Simulation summary

- tungsten difluoride dioxide [Cc, monoclinic], 2D sheet, layer count 2: rSCAN ionisation energy 9.3 eV
- Hf$_{8}$C$_{5}$N$_{3}$ [R-3m, rhombohedral]: LDA density of electronic states g(E) within roughly 0.4 eV on either side of the Fermi level 0.208 states/eV per atom
- A15 Nb3Al [Pm-3n], Rh substituting for Nb, 1 in 24: r²SCAN a 5.164 angstrom, average bond length at the dopant site (14 nearest neighbors) 2.990 angstrom, atomic volume change ΔΩ/Ω$_{0}$ -1.065 %
- SnSi3 [Cm]: GGA-PBEsol volume per atom 25 Å³/atom
- Na2AgBi3ZrS8 [C2/m]: GGA-PBEsol volume per atom 23 Å³/atom
- (010)-oriented TiSi$_{2}$C$_{3}$ surface [Imm2, orthorhombic], 9.6-Å-thick slab: GGA-PBEsol ionisation energy 5.6 eV
- HfNi$_{4}$P$_{2}$ [P4$_{2}$/mnm, tetragonal]: GGA-PBEsol volume per atom 12 Å³/atom
- Y$_{3}$NiTe [P2$_{1}$/m, monoclinic]: GGA-PBEsol volume per atom 25 Å³/atom
- (010)-oriented La$_{3}$ScO$_{6}$ surface [Amm2, orthorhombic], 14.0-Å-thick slab: HSE06 (remark: doubtful: the cell's symmetry or starting geometry may have kept it from a lower structure) computed band gap E$_{g}$ 3.8 eV
- Fe3Ir [Pmmn], (100) surface, 8.0 Å film: MS-PBEl net magnetization 1.5 μ_B/atom
- SrAg$_{2}$Zn [R3m, rhombohedral]: SevenNet-l3i5 (machine-learned potential) C$_{44}$ 12.31 GPa, isotropic Poisson ratio (VRH) 0.368, speed of sound (longitudinal, polycrystalline) 3.159 km/s, aggregate shear-wave velocity V$_{S}$ 1.445 km/s, Θ$_{D}$ (elastic) 166.3 K
- LuFe4Al8 [I4/mmm], neutral Al vacancy (12-fold site), 26-atom cell, from the pure elements: vdW-DF2 (remark: doubtful: it includes the strain energy of another functional's geometry) formation energy E$_{f}$ 1.8 eV